Within r²SCAN with HSE06 band edges, S on O's site in rutile SnO2 (space group P42/mnm) (in the growth that favours it most) is found to have an E_form at the VBM (q = +1) of 1.32 eV and an E_form at the VBM (q = 0) of 2.45 eV.